DFT results

Compound; System; Functional; Remark; Distance from Zr to its nearest bonded O neighbour [angstrom]; Length of the longest zirconium–oxygen bond [angstrom]; Surface–adsorbate Zr–O bond length [angstrom]
pristine (-111) facet of m-ZrO2; "surface Zr atom (bonded to 6 O, and to O of the adsorbate; 1.4 Å below the adsorbate-free surface's top heavy atom) beside intact adsorbed MoO2Cl2, areal coverage of 0.75 per square nanometer"; r2SCAN+rVV10; at best metastable, as a reacted form is lower; 2.12; 2.21; 2.15